With RPBE//rev-vdW-DF2, we obtain for the reaction Ta(N(CH3)2)2(NH2)* → Ta(N(CH3)2)(NH2)* + N(CH3)2* on N-terminated ε-TaN(10-11) (remark: this method puts whole depositions too far uphill) a reaction energy (each species adsorbed separately) of -0.23 eV.
Calculations on the surface reaction NH3(ads) + Cl(ads) → NH2(ads) + HCl(ads) on Co/Si-terminated CoSi2(110) with RPBE//rev-vdW-DF2 yield an activation barrier from the separately adsorbed reactants of 1.28 eV.
With HSE06 on r2SCAN geometries, we obtain for Bi-substituted InAs (F-43m, As-site dopant fraction 6.25%, dopant concentration 1.1×10²¹ cm⁻³) (neutral dopant repeated periodically, cell clamped at the dopant-free r2SCAN+rVV10 lattice, SO coupling ignored) (remark: not checked against measurements) a shift of the valence band edge on doping (aligned at the host's cores) of 0.123 eV, a spectral weight kept by the valence band edge of 93 %, a share of the valence band edge on Bi of 11 %, a shift of the conduction band edge on doping (aligned at the host's cores) of 0.048 eV, a spectral weight kept by the conduction band edge of 98 % and a share of the conduction band edge on Bi of 2.6 %.
With ωB97M-V//ωB97X-D3(BJ), we obtain for the gas-phase ion-pair formation e⁻ + Te(OH)(OiPr) → Te(OH)⁻ + OiPr⁺ (rearranged) + e⁻ (remark: not checked against measurements) a thermochemical threshold energy at 0 K of 6.18 eV.
Calculations on Bi_2/m-HfO2(-111) (clean surface) (minimum-energy configuration found, non-reacted with the surface) with r2SCAN+rVV10 (remark: this method missed its lab check) yield a binding energy per atom against isolated adatoms (positive if bound) of 0.85 eV, an energy to detach one atom as an isolated adatom of 1.71 eV and a binding energy per atom against free atoms (positive if bound) of 1.81 eV.
Calculations on the gas-phase dissociative electron attachment e⁻ + Nb(NMe2)5 → Nb(NMe2)4 + NMe2⁻ with B2GP-PLYP-D3(BJ)//ωB97X-D3(BJ) (remark: not checked against measurements) yield a thermochemical threshold energy at 0 K of 1.88 eV.
Calculations on the isolated neutral Na–Cs diatomic system (lowest state identified, spin-unrestricted SCF) with scalar-relativistic Hartree-Fock (remark: the basis may hold a barely bound electron too tightly; unlike r2SCAN's) yield a net number of unpaired spins (0.35 Å apart) of 2.
Calculations on the isolated neutral K–Tc diatomic system (lowest-energy electronic solution found, vs. two non-interacting atoms) with scalar-relativistic PBE0 (remark: not checked against measurements) yield an interaction energy (2 Å apart) of 1.887 eV, an interaction energy (2.2 Å apart) of 0.773 eV, an interaction energy (2.4 Å apart) of 0.050 eV and an interaction energy (2.6 Å apart) of -0.428 eV.
With DFT-r2SCAN, we obtain for an O atom (bonded to 2 Ga and 1 Zn; 3.98 Å from the defect) at an O vacancy (charge 0; the missing O was bonded to 2 In, 1 Ga and 1 Zn; nearest metals Ga at 2.0 Å, Zn at 2.5 Å, In at 2.6 Å, In at 2.9 Å and Zn at 3.3 Å) in amorphous InGaZnO4 of low density (4.75 g/cm³) (remark: not checked against measurements; a learned potential made the glass; with the core hole its sign may differ) an initial-state O 1s binding-energy shift (relative to its element's mean in the defect-free film) of -0.10 eV and an initial-state O 1s binding-energy shift (relative to the same atom without the defect) of -0.23 eV.
Calculations on a Zn atom (neighbours O at 1.88, 1.93 and 1.94 Å; nearest metal In at 3.00 Å; 2.14 Å from the defect) at an O vacancy (charge +1; the missing O was bonded to 3 In and 1 Zn; nearest metals In at 2.0 Å, Zn at 2.1 Å, In at 2.2 Å, In at 2.6 Å and Zn at 3.6 Å) in amorphous InGaZnO_x (In/Ga/Zn molar ratio 2/1/2) with LAK on r2SCAN geometries (remark: a learned potential made the glass; this form is never the stable one in HSE06) yield a net s spin on the atom (in its PAW sphere) of 0.002 electrons, a net p spin on the atom (in its PAW sphere) of 0.008 electrons and a net d spin on the atom (in its PAW sphere) of 0.010 electrons.
Calculations on the aqueous [Al(C6H16NO3)(OH)(H2O)4]³⁺ ion (octahedral, singlet, ligand bound by 1 alcohol OH, protonated at alcohol O ×2, amine N and coordinated alcohol O; ligand, in any protonation state: triethanolamine) with B3LYP-D4/C-PCM with 12 explicit outer waters yield a mean bond length from Al to the ligand's alcohol OH of 1.979 Å, a mean bond length from Al to hydroxide of 1.826 Å, a mean bond length from Al to water of 1.914 Å, a number of hydrogen bonds donated to the outer waters of 9 and a number of hydrogen bonds accepted from the outer waters of 2.
With HSE06//r2SCAN+rVV10, we obtain for the removal of one surface atom as H2O(g) on OH-terminated a-SiO2 with 1.4 HCl/nm² adsorbed (rearranged structure) (1.45 nm² supercell) (remark: not checked against measurements; a rebuilt layer, which a real surface needn't reach; an upper bound; one patch of a glass that a learned potential made) a removal energy (at the easiest site found, with any ligands taken from the surface) of 0.61 eV.
Calculations on the (011) twin interface in MnP-type NiSi with DFT-r2SCAN yield a shortest Ni-Ni distance of 2.60 Å, a shortest Ni-Si distance of 2.22 Å and a shortest Si-Si distance of 2.59 Å.
Calculations on gaseous CoS2 (name: cobalt disulfide) with ωB97M-V//ωB97X-D3(BJ) (remark: a ground state's spin is unsure) yield a S 3p share of the orbital emptied by vertical ionization of 97 % and a root-mean-square radius of the orbital emptied by vertical ionization of 2.4 Å.
Calculations on the gas-phase ion-pair formation e⁻ + SiH2(NsBu2) → SiH2⁻ + NsBu2⁺ (rearranged) + e⁻ with r2SCAN-D4//ωB97X-D3(BJ) (remark: not checked against measurements) yield a thermochemical threshold energy at 0 K of 6.24 eV.
With HSE06 ΔSCF on r2SCAN+rVV10 geometries, we obtain for a Mo atom (bonded to 4 N) of gaseous bis(tert-butylimido)bis(dimethylamido)molybdenum (Mo(NtBu)2(NMe2)2) (molecule in vacuo) (remark: its lab check passed, but lacked some of these elements; its calibration, in a metal, may not carry over; less sure for a transition metal in a compound) a core-level Mo 3d5/2 binding energy (from the vacuum level, calibrated to one measured line) of 235.75 eV.
With HSE06 on r2SCAN geometries, we obtain for SiGe (F-43m) with Bi on 3.7% of the Ge sites (8.7×10²⁰ cm⁻³) (ordered alloy, periodic array of neutral dopants, at the undoped r2SCAN lattice, no spin-orbit coupling) (remark: not checked against measurements) an energy of the conduction valley at L relative to the band edge (undoped host) of 0.430 eV and a change on doping in the energy of the conduction valley at L relative to the band edge of 0.033 eV.
Calculations on the CH2OH* → HCHO* + H* step on ruthenium/silicon-terminated CsCl-type RuSi(110) with rev-vdW-DF2 (remark: not checked against measurements) yield a reaction energy (each species adsorbed separately) of -0.18 eV.
With harmonic transition-state theory on rev-vdW-DF2, we obtain for the reaction cyclo[CH(SiCl3)CHCHCHCH]* → (Cp)* + SiCl3* on Si-terminated C54-TiSi2(111) (remark: this method missed its lab check on barriers; a lower path, on which other bonds change too, may exist) a log10 of the forward rate constant in s⁻¹ (200 °C) of 1.5, a log10 of the forward rate constant in s⁻¹ (300 °C) of 3.5, a log10 of the forward rate constant in s⁻¹ (400 °C) of 5.0 and a log10 of the reaction probability per collision from the gas (300 °C) of -9.0.
With rev-vdW-DF2, we obtain for the Si-terminated TiSi(210) slab with SiI3N(CH3)2 adsorbed (bulk axes b < c < a) (remark: this method missed its lab check on binding energies) a harmonic free energy of adsorption at 10 Pa (200 °C) of 0.09 eV, a harmonic free energy of adsorption at 10 Pa (300 °C) of 0.38 eV and a harmonic free energy of adsorption at 10 Pa (400 °C) of 0.67 eV.
Calculations on an additional barium atom in the amorphous Si3N4 matrix (E_F = E_g/2 above the VBM) with PBEsol on r2SCAN geometries (remark: not checked against measurements; a learned potential made the glass; no lower charge was tried; the guest binds to a flaw of the glass in some cells; this method may prefer other sites) yield a most stable charge state of 0.00 e.
Calculations on the Rh vacancy on fcc Rh(311) (ideal cut) with DFT-PBEsol (remark: not checked against measurements) yield a formation energy (against the bulk) of 0.52 eV.
With scalar-relativistic r2SCAN, we obtain for an isolated pair of neutral Zn and Sr atoms (lowest electronic state found, head-on collision, by centre-of-mass energy) (remark: not checked against measurements) a distance of closest approach (at 1000 eV) of 0.605 Å and a distance of closest approach (at 3000 eV) of 0.4214 Å.
Calculations on the gas-phase dissociative electron attachment e⁻ + Hf(NMe2)3(NEtMe) → Hf(NMe2)2(NEtMe)⁻ + NMe2 with r2SCAN-D4//ωB97X-D3(BJ) (remark: not checked against measurements) yield a thermochemical threshold energy at 0 K of 3.79 eV.